Within optPBE-vdW, rhombohedral IrMn3Hf2 in R-3m, no. 166 (remark: not the ground state) is found to have a density of electronic states g(E) within roughly 0.2 eV on either side of the Fermi level of 0.999 states/eV per atom, a spin polarization near E_F of 14.54 % and a maximum local spin moment of 1.644 μB.
trigonal SnTi2Se6 in P-3m1, no. 164 was studied in rVV10, where its density of electronic states g(E) within roughly 0.2 eV on either side of the Fermi level equals 0.271 states/eV per atom, its isotropic shear modulus μ (Hill approximation) equals 19.60 GPa, its Young's modulus (Voigt–Reuss–Hill average) equals 50.01 GPa, its elastic tensor component C11 equals 103.8 GPa, its elastic tensor component C12 equals 27.46 GPa and its elastic tensor component C13 equals 17.22 GPa.
trigonal Pt2TaS3Se3 in P3m1, no. 156 (-2.4% uniaxial strain along [1-100], other dimensions held) was studied in r²SCAN+rVV10, where its density of electronic states g(E) within roughly 0.2 eV on either side of the Fermi level equals 0.232 states/eV per atom.
ZnNi2AuN in P4/mmm (on the lattice of MgNi2AuN) was studied in PBEsol, where its density of electronic states g(E) within roughly 0.2 eV on either side of the Fermi level equals 0.676 states/eV per atom, its maximum local spin moment equals 0.000 μB, its unscreened plasma energy averaged over polarisation directions equals 3.439 eV, its in-plane Drude plasma frequency equals 3.297 eV, its Drude plasma frequency for light polarized along c equals 3.705 eV and its ⟨ρλ⟩ (orientational average) equals 12.45 10⁻¹⁶ Ω m².
cubic Ni2MgSb in Fm-3m, no. 225 was studied in OFR2, where its density of electronic states g(E) within roughly 0.2 eV on either side of the Fermi level equals 0.414 states/eV per atom and its average Fermi velocity equals 6.323 10⁵ m/s.
Within PBEsol, cubic Sc4PSe3 in Pm-3m, no. 221 (+1% biaxial strain in the (111) plane) (remark: doubtful) is found to have a density of electronic states g(E) within roughly 0.2 eV on either side of the Fermi level of 0.474 states/eV per atom.
Within PBEsol, tetragonal PtRh2Ti3 in P4/mmm, no. 123 is found to have a density of electronic states g(E) within roughly 0.2 eV on either side of the Fermi level of 1.112 states/eV per atom, an isotropic shear modulus μ (Hill approximation) of 61.19 GPa, a Young's modulus (Voigt–Reuss–Hill average) of 167.3 GPa, an elastic tensor component C11 of 295.0 GPa, an elastic tensor component C12 of 138.8 GPa and an elastic tensor component C13 of 183.2 GPa.
tetragonal AuPtSr2N in P4/mmm, no. 123 was studied in HSE06, where its density of electronic states g(E) within roughly 0.2 eV on either side of the Fermi level equals 0.347 states/eV per atom.
GdIr2Ga2 in I4/mmm was studied in PBEsol+U, where its density of electronic states g(E) within roughly 0.2 eV on either side of the Fermi level equals 0.478 states/eV per atom, its spin polarization near E_F equals -6.30 % and its maximum local spin moment equals 6.925 μB.
Within WC, tetragonal NbHf2Sb in P4/mmm, no. 123 is found to have a density of electronic states g(E) within roughly 0.2 eV on either side of the Fermi level of 0.634 states/eV per atom and an average Fermi velocity of 4.286 10⁵ m/s.
Within vdW-DF3-opt2, monoclinic NaSe2F2 in C2/m, no. 12 is found to have a density of electronic states g(E) within roughly 0.2 eV on either side of the Fermi level of 0.084 states/eV per atom.
hexagonal WHfSe2Te2 in P-6m2, no. 187 was studied in rVV10, where its density of electronic states g(E) within roughly 0.2 eV on either side of the Fermi level equals 0.386 states/eV per atom, its isotropic shear modulus μ (Hill approximation) equals 9.95 GPa, its Young's modulus (Voigt–Reuss–Hill average) equals 27.30 GPa, its elastic tensor component C11 equals 60.60 GPa, its elastic tensor component C12 equals 49.49 GPa and its elastic tensor component C13 equals 13.96 GPa.